First-principles data

polar orthorhombic (Pca21) Hf0.5Zr0.5O2 with S on 6.25% of the anion sites (stress-free, one quasi-random Hf16Zr16O60S4 cell) was studied in r2SCAN+rVV10, where its effective CN of S equals 3.9 and its average bond length of S equals 2.553 Å.